Mn2CoB2 (Cmmm, #65), Ni at the Mn position, 12.5% Ni by WC -> DOS near EF (about ±0.4 eV) 0.705 states/eV per atom, spin polarization near EF -6.88 %, total spin magnetic moment of the cell 18.15 Bohr magnetons, highest spin magnetic moment among all atomic sites 2.089 Bohr magnetons
VGeSb (100) surface (P4/nmm, #129), 5.4 Å film by PBEsol -> work function 4.47 eV
Ca2Pd3, (110) surface slab, about 9 Å thick, with Sr for the outermost Ca by PBEsol -> average nearest-neighbor distance 2.716 angstrom, distance between the outermost atomic planes 8.566 angstrom, minimum distance d_min from a substitution site to any atom in the rest of the slab 2.863 angstrom
TiV2MoO10 (P4, #75), neutral F interstitial, 28-atom cell by r²SCAN+rVV10 -> calculated maximum bandgap in the neighbourhood of the Fermi energy 1.359 eV, calculated HOMO-LUMO energy gap ΔEHL 0.173 eV
HfNb2B4 (Immm, #71), C at the B position (9-fold site), 1 in 20 by HSE06 -> DOS near EF (about ±0.4 eV) 0.160 states/eV per atom
Hf2MoPtSi2 (Pmn2_1, #31), Zr at the Hf position (9-fold site), 1 in 8 by r²SCAN+D3(BJ)-ATM -> substitution energy -0.19 eV
ordered InSe0.5S0.5 (Pmn2_1, #31), 2D form, 3 layers by rVV10 -> E_vac − E_CBM 5.17 eV
H2CoSO5 (C2/c, #15), N at the O position (next to 1 H and 1 S), 10% N by r²SCAN -> calculated HOMO-LUMO energy gap ΔEHL 0.369 eV
CoPTe (Pca21), (100) surface, 5.8 Å film by mBEEF -> E_vac − E_CBM 4.66 eV
Cu3N (Pm-3m, #221), W at the Cu position, 1 in 24 by HSE06 (remark: doubtful: the moment doesn't fit the electron count, so bands are partly filled on this k-mesh) -> calculated HOMO-LUMO energy gap ΔEHL 0.000 eV, total spin magnetic moment of the cell 1.5 Bohr magnetons, highest spin magnetic moment among all atomic sites 1.166 Bohr magnetons
U2FeS5 (C2/c) by PBEsol -> DOS near EF (about ±0.4 eV) 1.396 states/eV per atom, spin polarization near EF 63.93 %, highest spin magnetic moment among all atomic sites 1.447 Bohr magnetons
ordered W0.5Mo0.5S0.75Te1.25 (P3m1, #156), Sb at the S position (site 3 of 3), 1 in 12 by LDA (remark: doubtful: the moment doesn't fit the electron count, so bands are partly filled on this k-mesh) -> total spin magnetic moment of the cell 0.506 Bohr magnetons, highest spin magnetic moment among all atomic sites 0.051 Bohr magnetons
SrTl2O2 (R-3m), sheet, 1 layer by r²SCAN+D3(BJ) -> valence band maximum below the vacuum level 5.34 eV
FeCo3 (100) surface (I4/mmm, #139), 8.7 Å film by HSE06 -> calculated Eg 0.00 eV
Mg6Cd2Zn4Te3S9 (Pm, #6) by PBEsol -> V/N 24.0 Å³ per atom
ordered Mg3In0.75Ga0.25 (P4/mmm, #123), Zn at the Mg position (site 4 of 5), 1 in 48 by MS-B86bl (remark: doubtful: it includes the strain energy of another functional's geometry) -> substitution energy 0.17 eV